{"formula": "amorphous InGaZnO₄ surface at a coverage of 6.9 OH per nm²", "case": "Ga atom (in C2H7GaNO; bonded to O and N, and to 2 O of the surface) of the adsorbed product of the step O-Ga(NMe2)2* + H2O → O-Ga(NMe2)(OH)* + HNMe2 (earlier: Ga(NMe2)3 monomer binds at O-H and loses NMe2 as HNMe2), surface coverage 0.86 nm⁻²", "xc": "r2SCAN+rVV10", "remark": "one small patch, and a learned potential made the glass; the surface is metastable, as it has a lower form; the product may have lower forms", "d(Ga–O) [Å]": 1.82, "d(Ga–N) [Å]": 2.01, "minimum adsorbate–substrate bond length d(Ga–O) [Å]": 1.81, "maximum bond length r_max(Ga–O_surf) [Å]": 1.88, "z coordinate relative to the highest non-hydrogen atom of the slab without adsorbate [Å]": -0.4}